DFT results

Within DFT-r2SCAN, chlorine incorporated on the fluorine sublattice in alpha-cristobalite-type BeF2 (1 in 16) is found to have a unit-cell edge length c of 6.631 angstrom, a mean distance between the dopant and its 2 nearest neighbours of 2.059 angstrom and an atomic volume change ΔΩ/Ω0 of 11.74 %. Within DFT-r2SCAN, Ga3Pt4Ba2Sb [C222] is found to have a unit-cell edge length c of 10.23 angstrom. Within DFT-PBEsol, arsenic incorporated on the bismuth sublattice in Bi3Pd3Sb [R-3] (1 in 12) is found to have a unit-cell edge length c of 16.59 angstrom, a mean distance between the dopant and its 5 nearest neighbours of 2.573 angstrom and an atomic volume change ΔΩ/Ω0 of -1.534 %. Within DFT-r2SCAN, nitrogen incorporated on the boron sublattice (next to 6 B) in boron carbide (B13C2) (7.69% N) (remark: doubtful) is found to have a unit-cell edge length c of 11.93 angstrom and an atomic volume change ΔΩ/Ω0 of -3.945 %. ZrScS [P4/nmm] was studied in DFT-r2SCAN (remark: doubtful), where its unit-cell edge length c equals 9.194 angstrom. Within DFT-r2SCAN, zirconium incorporated on the manganese sublattice in D019 GaMn3 [P63/mmc] (1 in 18) (remark: not the ground state) is found to have a unit-cell edge length c of 4.332 angstrom, a mean distance between the dopant and its 12 nearest neighbours of 2.771 angstrom and an atomic volume change ΔΩ/Ω0 of -4.080 %. Cobalt incorporated on the copper sublattice in Cu2SrO3 [Cmmm] (25% Co) was studied in DFT-r2SCAN, where its unit-cell edge length c equals 3.495 angstrom and its atomic volume change ΔΩ/Ω0 equals 0.609 %. Within DFT-r2SCAN, cadmium incorporated on the titanium sublattice in Ti4O5 [I4/m] (25% Cd) is found to have a unit-cell edge length c of 4.019 angstrom, a mean distance between the dopant and its 6 nearest neighbours of 2.264 angstrom and an atomic volume change ΔΩ/Ω0 of 14.69 %. Within r²SCAN+rVV10, iron incorporated on the niobium sublattice in 2H-NbSe2 [P63/mmc] (1 in 8) is found to have a unit-cell edge length c of 12.93 angstrom and a mean distance between the dopant and its 6 nearest neighbours of 2.492 angstrom. Pb4Sn2SeTe5 [P3m1] was studied in DFT-r2SCAN (remark: doubtful: the cell may not be fully relaxed), where its unit-cell edge length c equals 22.30 angstrom. Within DFT-r2SCAN, lead incorporated on the tantalum sublattice in Ta2TiHfGe2 [I4mm] (1 in 10) is found to have a unit-cell edge length c of 14.50 angstrom, a mean distance between the dopant and its 12 nearest neighbours of 2.956 angstrom and an atomic volume change ΔΩ/Ω0 of 1.540 %. Within DFT-HSE06, As2S5 [Fdd2] (remark: doubtful) is found to have a unit-cell edge length c of 6.937 angstrom. Cadmium incorporated on the boron sublattice in LiBC [P63/mmc] (1 in 18) was studied in DFT-r2SCAN (remark: doubtful: two programs disagree under PBEsol), where its unit-cell edge length c equals 7.049 angstrom, its mean distance between the dopant and its 3 nearest neighbours equals 2.060 angstrom and its atomic volume change ΔΩ/Ω0 equals 4.318 %. Within DFT-r2SCAN, antimony incorporated on the selenium sublattice (next to 3 Mg and 3 Pb) in Pb3MgSe2Te2 [R3m] (1 in 8) (remark: doubtful) is found to have a unit-cell edge length c of 43.32 angstrom. Within DFT-r2SCAN, gold incorporated on the platinum sublattice in Al6CuPt [Pmmm] (16.7% Au) is found to have a unit-cell edge length c of 7.687 angstrom, a mean distance between the dopant and its 12 nearest neighbours of 2.731 angstrom and an atomic volume change ΔΩ/Ω0 of 0.560 %. Within DFT-r2SCAN, copper incorporated on the silver sublattice (5-fold site) in Al4GaAg3Ba2 [P-4m2] (16.7% Cu) (remark: doubtful: the cells may differ in a second way, such as a distortion that only some of them made, so their differences needn't come from the stated change) is found to have a unit-cell edge length c of 11.16 angstrom and an atomic volume change ΔΩ/Ω0 of -0.474 %. Within DFT-r2SCAN, cadmium incorporated on the palladium sublattice (site 1 of 5) in In3CuPd12 [P4/mmm] (1 in 24) (remark: doubtful) is found to have a unit-cell edge length c of 15.39 angstrom. Within DFT-HSE06, HfBa2O4 [I4/mmm] is found to have a unit-cell edge length c of 13.43 angstrom, a density ρ of 7.429 g/cc, a nearest-neighbor distance averaged over all atoms of 2.241 angstrom and an average distance between Hf and its 6 nearest neighbours of 2.080 angstrom. O substituting for N in r-BN [R3m] (1 in 32) was studied in r²SCAN+rVV10 (remark: doubtful), where its unit-cell edge length c equals 9.629 angstrom. Mg substituting for Ca in CaB2H8 [P42/m] (1 in 4) was studied in DFT-HSE06, where its unit-cell edge length c equals 4.314 angstrom, its mean distance between the dopant and its 20 nearest neighbours equals 2.617 angstrom and its atomic volume change ΔΩ/Ω0 equals -2.128 %. Within DFT-HSE06, YbCsI3 [Pnma] is found to have a unit-cell edge length c of 8.610 angstrom. Within DFT-r2SCAN, zirconium incorporated on the vanadium sublattice in V2Ag2MgBaO8 [P-3] (25% Zr) is found to have a unit-cell edge length c of 7.236 angstrom, a mean distance between the dopant and its 4 nearest neighbours of 1.966 angstrom and an atomic volume change ΔΩ/Ω0 of 2.444 %. Within DFT-PBEsol, lithium incorporated on the vanadium sublattice in tetragonal V2ZnO4 (1 in 8) is found to have a unit-cell edge length c of 8.260 angstrom, a mean distance between the dopant and its 6 nearest neighbours of 2.072 angstrom and an atomic volume change ΔΩ/Ω0 of -2.605 %. Fluorine incorporated on the oxygen sublattice (next to 1 As) in CdCsAs3O6 [R3] (8.33% F) was studied in DFT-PBEsol, where its unit-cell edge length c equals 7.858 angstrom, its avg. dopant–NN distance equals 1.814 angstrom and its atomic volume change ΔΩ/Ω0 equals 8.458 %.